{"formula": "O-deficient site (V_O) with 2 H added, close to the monoclinic HfO2(001)/a-SiO2 interface", "case": "0.5 Å into the monoclinic HfO2 from interface 2", "xc": "TASK", "remark": "one site in one model; the passivant doesn't stay bonded at the defect; a nearby site is lower; a lower state of another sort isn't counted; includes a wider rearrangement of the stack; the same calculation in HSE06 missed its lab check", "ε(+4/+2) − E_VBM (monoclinic HfO2) [eV]": 1.78}